Simulation summary

| compound | symmetry | case | functional | remark | result |
|---|---|---|---|---|---|
| ordered Si0.5Ge0.25Sn0.25 | P-4m2 | (001)-plane biaxial strain: +1% | PET-MAD-S 1.6 (machine-learned potential) | without LO-TO splitting | highest-frequency Γ mode without LO–TO splitting 370 cm⁻¹ |
| pyrochlore bismuth tin oxide | - | - | DFT (r2SCAN) | - | enthalpy of formation -1.61 eV/atom |